Simulation summary

[DFT-HSE06] rutile SnO2 [No. 136], fluorine-zinc pair (F_O–Zn_Sn), charge 0, spin 1/2, about Cs symmetry, nucleus: Sn with 6 O at 2.01 to 2.08 Å, 4.71 Å from the atom with the most spin (remark: the isotropic part lacks core polarization): principal ¹¹⁹Sn hyperfine value (smallest in size) = 13.3 MHz, principal ¹¹⁹Sn hyperfine value (middle in size) = 13.3 MHz, principal ¹¹⁹Sn hyperfine value (largest in size) = 14.3 MHz